First-principles data

Compound & Space group & Theory & Remark & Mixing energy relative to Ru$_2$NiCuAl$_4$ and W$_2$NiCuAl$_4$ in the Pmmm structure [meV per atom] \\
\hline
RuWNiCuAl4 & Fmm2 & PET-OMat-S (machine-learned potential) & doubtful: the cell and its end members may not have kept one structure & 32.57 \\